Compound, Space group, Case, Functional, Remark, Result
In4GaAs5, I-4, -, r²SCAN, -, ΔEf -0.4 eV/atom
Cs2MoOCl5 (100) surface, I4mm, 3.6 Å thick film, LDA, -, E_vac − E_CBM 4.4 eV
YScPd2, Immm, -, PBEsol+DMFT, -, max. long-lived d moment (PM state) 0.015 μ_B; largest unscreened (instantaneous) d-shell local moment 0.750 μ_B; mass enhancement m*/m 1.007
Ta5Mn4Fe, P4/mmm, "(110) surface, 8.6 Å film", HSE, -, theoretical band gap 0.0 eV
Ca2RuRhO6 (110) surface, C2/m, 8.9 Å thick film, HSE, doubtful: it includes the strain energy of another functional's geometry, surface energy σ 1.7 J/m2
SrPdIn, Pnma, "(001) surface, 16.9 Å film", GGA-PBEsol, -, surface energy σ 0.9 J/m2
MgHgSeTe, Pmm2, "neutral Te on the Se site (Te_Se), 32-atom supercell", HLE17, -, theoretical largest energy gap near the Fermi level 1.079 eV; theoretical energy separation between the highest filled and lowest empty states 1.079 eV
CrNiF6, R-3, -, HSE, -, theoretical energy separation between the highest filled and lowest empty states 2.697 eV; highest spin moment of any atom 1.817 μ_B
SrPd4Ag, F-43m, -, MACE-MPA-0 (machine-learned potential), -, isotropic shear modulus μ (Hill approximation) 30.06 GPa; Hill-averaged Young's modulus 80.41 GPa; C11 114.3 GPa; C12 66.35 GPa; C44 34.97 GPa; νH 0.337
La3AuAl3Si2, P31m, "neutral La on the Al site (La_Al), 27-atom supercell", r²SCAN, -, density of states within about 0.4 eV of the Fermi energy 0.514 states/eV per atom
AgAu2InSb2, P-4m2, "Pb on the Ag site (Pb_Ag), 1 in every 4 substituted", HSE, doubtful, ΔE_sub 0.1 eV
Al3GaP4S12Se4, P1, -, GGA-PBEsol, -, me* 0.70 m₀
BaPd2GaSb, P4/nmm, "(100) surface, 4.6 Å film", GGA-PBEsol, -, surface energy σ 0.8 J/m2
V2MoCr (110) surface, P4/mmm, 6.3 Å thick film, GGA-PBEsol, -, surface energy σ 3.1 J/m2
Zr2AuZn (110) surface, P4/mmm, 8.7 Å thick film, r²SCAN, -, surface energy σ 1.6 J/m2
Zr2IrZn (100) surface, P2_1/m, 10.1 Å thick film, LDA, -, density of states within about 0.2 eV of the Fermi energy 0.805 states/eV per atom